- reaction Mo(N(CH3)2)2* → Mo(CH3NCH2)(N(CH3)2)* + H* on Mo(111): harmonic transition-state theory on rev-vdW-DF2 (remark: this method missed its lab check on barriers) log10 of the forward rate constant in s⁻¹ (200 °C) 9.4, log10 of the forward rate constant in s⁻¹ (300 °C) 10.0, log10 of the forward rate constant in s⁻¹ (400 °C) 10.5, log10 of the backward rate constant in s⁻¹ (300 °C, per site at unit coverages) 7.0
- splitting of adsorbed C2H2 into adsorbed CHC and one hydrogen adatom on the silicon-terminated (10-11) plane of hexagonal MoSi2: harmonic transition-state theory on optB88-vdW//rev-vdW-DF2 (remark: the same calculation in rev-vdW-DF2 missed its lab check on barriers) log10 of the forward rate constant in s⁻¹ (200 °C) -1.4, log10 of the forward rate constant in s⁻¹ (300 °C) 1.2, log10 of the forward rate constant in s⁻¹ (400 °C) 3.0, log10 of the backward rate constant in s⁻¹ (300 °C, per site at unit coverages) 1.2, log10 of the reaction probability per collision from the gas (300 °C) 0.0
- SiBr2Cl_ads → SiBr2_ads + Cl_ads on silicon-terminated Mo3Si(110): harmonic transition-state theory on optB88-vdW//rev-vdW-DF2 (remark: the same calculation in rev-vdW-DF2 missed its lab check on barriers) log10 of the forward rate constant in s⁻¹ (200 °C) 8.3, log10 of the forward rate constant in s⁻¹ (300 °C) 9.1, log10 of the forward rate constant in s⁻¹ (400 °C) 9.6, log10 of the backward rate constant in s⁻¹ (300 °C, per site at unit coverages) 11.0
- the reaction SiH3CH3* → SiH2CH3* + H* on Co/Si-terminated CoSi(100): harmonic transition-state theory on rev-vdW-DF2 (remark: this method missed its lab check on barriers; it probably has a faster way to split) log10 of the forward rate constant in s⁻¹ (200 °C) 11.6, log10 of the forward rate constant in s⁻¹ (300 °C) 11.9, log10 of the forward rate constant in s⁻¹ (400 °C) 12.1, log10 of the backward rate constant in s⁻¹ (300 °C, per site at unit coverages) 9.3, log10 of the reaction probability per collision from the gas (300 °C) 0.0
- dissociation of adsorbed Si3H8 into adsorbed SiH3SiH2 and SiH3 on the Si-terminated C54 TiSi2(111) surface: harmonic transition-state theory on optB88-vdW//rev-vdW-DF2 (remark: the same calculation in rev-vdW-DF2 missed its lab check on barriers; an earlier saddle may be higher; it probably has a faster way to split) log10 of the forward rate constant in s⁻¹ (200 °C) 9.1, log10 of the forward rate constant in s⁻¹ (300 °C) 9.7, log10 of the forward rate constant in s⁻¹ (400 °C) 10.1, log10 of the backward rate constant in s⁻¹ (300 °C, per site at unit coverages) 6.8, log10 of the reaction probability per collision from the gas (300 °C) -2.3
- SiF2CH3(a) → CH3(a) + SiF2(a) at the Si-terminated CoSi2(111) surface: harmonic transition-state theory on r2SCAN+rVV10//rev-vdW-DF2 (remark: the same calculation in rev-vdW-DF2 missed its lab check on barriers) log10 of the forward rate constant in s⁻¹ (200 °C) 5.3, log10 of the forward rate constant in s⁻¹ (300 °C) 6.4, log10 of the forward rate constant in s⁻¹ (400 °C) 7.3, log10 of the backward rate constant in s⁻¹ (300 °C, per site at unit coverages) 7.2
- reaction Ti(N(CH3)2)2Cl2* → Ti(CH3NCH2)(N(CH3)2)Cl2* + H* on Al-terminated Al3Ti(110): harmonic transition-state theory on rev-vdW-DF2 (remark: this method missed its lab check on barriers) log10 of the forward rate constant in s⁻¹ (200 °C) -2.1, log10 of the forward rate constant in s⁻¹ (300 °C) 0.6, log10 of the forward rate constant in s⁻¹ (400 °C) 2.4, log10 of the backward rate constant in s⁻¹ (300 °C, per site at unit coverages) 3.7, log10 of the reaction probability per collision from the gas (300 °C) -2.7
- reaction TaCp(CO)3* → Ta(CO)3* + (Cp)* on Al-terminated Al3Ta(110): harmonic transition-state theory on optB88-vdW//rev-vdW-DF2 (remark: the same calculation in rev-vdW-DF2 missed its lab check on barriers; the path may rise further; only an estimate, as no saddle converged) log10 of the forward rate constant in s⁻¹ (200 °C) -3.4, log10 of the forward rate constant in s⁻¹ (300 °C) -0.5, log10 of the forward rate constant in s⁻¹ (400 °C) 1.6, log10 of the backward rate constant in s⁻¹ (300 °C, per site at unit coverages) -0.9
- dissociation of adsorbed CH3CH into adsorbed CH3C and H on Rh(111): harmonic transition-state theory on optB88-vdW//rev-vdW-DF2 (remark: the same calculation in rev-vdW-DF2 missed its lab check on barriers) log10 of the forward rate constant in s⁻¹ (200 °C) 13.0, log10 of the forward rate constant in s⁻¹ (300 °C) 13.0, log10 of the forward rate constant in s⁻¹ (400 °C) 13.0, log10 of the backward rate constant in s⁻¹ (300 °C, per site at unit coverages) 5.8
- decomposition of adsorbed BOC(CF3)(CHC(CF3)(O)) to adsorbed hexafluoroacetylacetonate and an adsorbed boron atom on Ir(111), hfac: hexafluoroacetylacetonate: harmonic transition-state theory on r2SCAN+rVV10//rev-vdW-DF2 (remark: the same calculation in rev-vdW-DF2 missed its lab check on barriers; the barrier may be too low, as DFT didn't follow the whole path; a much lower path may exist) log10 of the forward rate constant in s⁻¹ (200 °C) -4.6, log10 of the forward rate constant in s⁻¹ (300 °C) -1.4, log10 of the forward rate constant in s⁻¹ (400 °C) 0.8, log10 of the backward rate constant in s⁻¹ (300 °C, per site at unit coverages) 5.7
- the reaction SiHBr2* → SiBr2* + H* on Si-terminated ZrSi2(021) (axes c < a < b): harmonic transition-state theory on r2SCAN+rVV10//rev-vdW-DF2 (remark: the same calculation in rev-vdW-DF2 missed its lab check on barriers) log10 of the forward rate constant in s⁻¹ (200 °C) 9.6, log10 of the forward rate constant in s⁻¹ (300 °C) 10.3, log10 of the forward rate constant in s⁻¹ (400 °C) 10.7, log10 of the backward rate constant in s⁻¹ (300 °C, per site at unit coverages) 5.4
- reaction TiI4* + Si* → TiI3* + SiI* on Si-terminated TiSi(210) (axes b < c < a): harmonic transition-state theory on RPBE//rev-vdW-DF2 log10 of the forward rate constant in s⁻¹ (200 °C, per site at unit coverages) 8.7, log10 of the forward rate constant in s⁻¹ (300 °C, per site at unit coverages) 9.3, log10 of the forward rate constant in s⁻¹ (400 °C, per site at unit coverages) 9.7, log10 of the backward rate constant in s⁻¹ (300 °C, per site at unit coverages) 7.7